Q: What does DFT-r2SCAN give for AsBi4SbY6 in C2?
A: The mean distance from Sb to its 6 nearest neighbours is 3.119 Å and the mean distance from Bi to its 6 nearest neighbours is 3.140 Å.

Q: What does PET-MAD-S 1.6 (machine-learned potential) give for La2Ta4SiGe3C2 in I4mm?
A: The bulk modulus is 137 GPa.

Q: What does MS0 give for a sheet of Ga2TeSe in C2/m (2 layers)?
A: The electron affinity is 3.93 eV.

Q: What does DFT-PBEsol give for Ti_Ta (4-fold site) in SiTa3 in P1 (1 in 24) (remark: doubtful: it relaxed to a cell whose proportions differ from the given one's by over 8%)?
A: The density of states within about 0.4 eV of the Fermi level is 0.678 states/eV per atom.

Q: What does DFT-r2SCAN give for Au_Pd (next to 8 Pd and 4 Ta) in Pd7Ta in C2/m (1 in 28)?
A: The density of states within about 0.4 eV of the Fermi level is 0.500 states/eV per atom.

Task: estimate the HSE12s result for the Cu2Na2S4Zr (001) surface in C2/m (6.5 Å film).
Answer: electron affinity 2.29 eV

Q: What does WC give for neutral Cu_Pd (site 2 of 4) in CuIn2Pd9 in P4/mmm (24-atom cell)?
A: The density of states within about 0.4 eV of the Fermi level is 0.777 states/eV per atom.

Q: What does DFT-PBEsol give for beta-Mn-type Ag2Pd3S?
A: The formation energy is -0.21 eV/atom.

Task: estimate the r2SCAN+rVV10 result for C_N in AuLi7N2 in Cmmm (1 in 12).
Answer: substitution energy 3.84 eV

Q: What does r2SCAN+rVV10 give for Au3Ba4 in R-3m?
A: The volume is 35.2 Å³/atom.

Task: estimate the mTASK result for HfN4O2Zr3 in Amm2 (remark: doubtful).
Answer: electron effective mass 0.35 m_e

Task: estimate the r2SCAN-L result for AsNi2PPdRh in P4mm.
Answer: density of states within about 0.4 eV of the Fermi level 0.501 states/eV per atom